Calculated properties

GFN1-xTB (tight binding) predicts that TiO2(B) in C2/m (+3.6% uniaxial strain along [001]) (remark: doubtful) has an electron effective mass m* of 2.41 m_0. When unstrained TiO2 (anatase, I41/amd) is measured, the electron mass is 1 m_e (smallest effective mass, slightly oxygen-deficient).
PBEsol predicts that Mg3CdZn4O8 in Pm (+4.5% shear strain between [001] and [010]) (remark: doubtful: the differences between the cells may be largely numerical noise or rounding) has an electron effective mass m* of 0.21 m_0.
RPBE gives Sr2TiSnO6 in P4mm (+2.25% biaxial strain in the (001) plane, other dimensions held) (remark: doubtful) an electron effective mass m* of 0.73 m_0.
LDA predicts that Sc2In3AlN6 in Cm has an electron effective mass m* of 0.16 m_0.